Computed values

HSE03 run on K3InBr4 (space group I4/mmm), (100) surface, 13.1 Å film (remark: doubtful: it includes the strain energy of another functional's geometry) finished: surface energy = 0.09 J/m²
PBEsol run on Rh2BaSb (space group R-3m), (10-10) slab, 7.8-Å-thick slab finished: surface energy = 1.13 J/m²
HSE06 run on Rb2SiH5F (space group I4mm), (1 0 0) slab, 11.4-Å-thick slab finished: surface energy = 0.18 J/m²
HSE06 run on ordered W0.5Mo0.5Ge0.5Si1.5 (space group Cmcm), (0 1 0) slab, 4.0-Å-thick slab (remark: doubtful: it includes the strain energy of another functional's geometry) finished: surface energy = 2.35 J/m²
EAM (force field) run on Ag4Zr (space group Immm), (0 0 1) slab, 7.3-Å-thick slab finished: surface energy = 0.91 J/m²
PBEsol run on Cu2NiMo (space group P4mm), (1 1 0) slab, 3.7-Å-thick slab finished: surface energy = 2.30 J/m²
HSE06 run on ordered AgTe0.5S0.5 (space group Cmc2_1), (1 0 0) slab, 8.9-Å-thick slab (remark: doubtful: it includes the strain energy of another functional's geometry) finished: surface energy = 0.22 J/m²
r2SCAN+SOC run on ordered Ga0.75Al0.25P0.75As0.25 (space group Pmm2), (1 0 0) slab, 9.7-Å-thick slab (remark: doubtful: it includes the strain energy of another functional's geometry) finished: surface energy = 0.90 J/m²